Relaxed structures from a DFT study of the reaction SiH3N(CH3)2* → N(CH3)2* + SiH3* on Ru/Si-terminated CsCl-type RuSi(110) precovered with 12.3 O per nm²

They can include metastable forms and reference structures, such as a clean host or a free molecule. Learned potentials proposed many of the starting structures, and made any amorphous part.

A slab (O12Ru32Si32), relaxed in rev-vdW-DF2 with the first 32 atoms held:
76
Lattice="10.1525 0 0 -3.3842 9.5719 0 0 0 25" pbc="T T F"
Ru 0.846 1.196 6
Si 3.384 1.196 6
Ru 5.922 1.196 6
Si 8.46 1.196 6
Si 0 3.59 6
Ru 2.538 3.59 6
Si 5.076 3.59 6
Ru 7.614 3.59 6
Ru -0.846 5.982 6
Si 1.692 5.982 6
Ru 4.23 5.982 6
Si 6.768 5.982 6
Si -1.692 8.375 6
Ru 0.846 8.375 6
Si 3.384 8.375 6
Ru 5.922 8.375 6
Si 0 0 8.072
Ru 2.538 0 8.072
Si 5.076 0 8.072
Ru 7.614 0 8.072
Ru -0.846 2.393 8.072
Si 1.692 2.393 8.072
Ru 4.23 2.393 8.072
Si 6.768 2.393 8.072
Si -1.692 4.786 8.072
Ru 0.846 4.786 8.072
Si 3.384 4.786 8.072
Ru 5.922 4.786 8.072
Ru -2.538 7.179 8.072
Si 0 7.179 8.072
Ru 2.538 7.179 8.072
Si 5.076 7.179 8.072
Ru 0.87 1.21 10.039
Si 8.501 1.176 10.044
Ru 2.539 3.597 10.029
Ru -0.83 6.035 10.047
Ru 4.212 5.995 10.035
Ru 0.868 8.391 10.046
Ru 5.935 8.39 10.012
Si 3.337 1.179 10.134
Ru 5.908 1.194 10.107
Si 0.012 3.572 10.113
Si 5.043 3.611 10.065
Ru 7.633 3.651 10.066
Si 1.725 5.94 10.183
Si 6.733 6.028 10.183
Si 3.368 8.309 10.177
Si -1.742 8.395 10.258
Ru 7.696 0.058 11.979
Ru 0.728 4.726 12.047
Ru 4.27 2.327 12.069
Ru 9.221 2.327 12.062
Ru 5.816 4.778 12.078
Ru 7.598 7.102 12.1
Ru -0.686 9.408 12.233
Ru 2.248 6.945 12.275
Si 1.819 9.402 12.3
Si -0.22 6.924 12.434
Si 6.609 2.137 12.609
Si 8.115 4.468 12.573
O 4.116 7.819 12.906
O 4.144 4.112 12.97
O 9.352 0.576 13.069
O 0.635 3.018 13.142
O 2.961 1.583 13.367
O -1.125 5.608 13.461
Si 5.271 6.79 13.518
O 5.962 0.838 13.561
O 7.287 3.322 13.641
Si -2.825 9.349 13.617
Si 3.076 5.03 13.886
O 6.526 7.857 14.084
Si 1.74 2.35 14.163
O 4.293 5.971 14.636
O 0.996 0.992 14.79
O 2.399 3.737 14.815
